First-principles data

compound  case  method  remark  energy gained on bringing an Ir vacancy from far away to a neighbouring site [eV]  vacancy-mediated migration barrier into an adjacent Ir vacancy [eV]
Zn substituting for Ir in amorphous Ir₄₅Ta₅₅  mean over sites  DFT (r2SCAN)  not checked against measurements; a learned potential made the glass; only 2 sites gave a value; sites were chosen for an easy hop of the host's atom  -0.18  0.87